Computed values

* Hf2Pt2GaBi (space group I-42d), (110) facet, t_film = 6.7 Å: HSE12 calculated bandgap energy 0.00 eV